First-principles data

According to HSE06-D3(BJ)//r2SCAN+rVV10, the etch step (*Ge)(*GeH)2GeH + HCl(g) → (*Ge)(*GeH)GeHCl + *GeH2 (HCl breaking the Ge-Ge chain bond) on Ge(110):H (1 H per top Ge) (1.36 nm² supercell) (remark: its k-points omit Γ, so the gap may be too wide) has a computed energy gap E_g of the thin slab with its surface states prior to the reaction of 2.47 eV, an energy of the highest occupied state of the initial slab, referenced to vacuum of -5.14 eV, a vacuum-referenced lowest unoccupied eigenvalue of the slab prior to the step of -2.67 eV, a computed electronic band gap of the thin slab in the transition structure, with surface states included of 2.07 eV and a computed electronic gap of the thin slab model with surface-bound products, counting surface states of 2.41 eV. According to HSE06-D3(BJ)//r2SCAN+rVV10, the etch step (*O)3SiF + HF(g) → (*O)2SiF2 + *OH (HF breaking the Si-O back bond) on a-SiO2 slab carrying 1.4 free OH per nm² of surface (reacting Si: initial d(Si-F) = 1.58 Å, d(Si-O) = 1.62, 1.64, 1.66 Å, 1.66 Å bond broken, 1.45 nm² supercell) (remark: one patch of a glass that a learned potential made; one site of one small amorphous model; the surface is metastable, as it has a lower form) has a computed energy gap E_g of the thin slab with its surface states prior to the reaction of 6.88 eV, an energy of the highest occupied state of the initial slab, referenced to vacuum of -8.99 eV, a vacuum-referenced lowest unoccupied eigenvalue of the slab prior to the step of -2.11 eV, a computed electronic band gap of the thin slab in the transition structure, with surface states included of 6.90 eV and a computed electronic gap of the thin slab model with surface-bound products, counting surface states of 7.12 eV.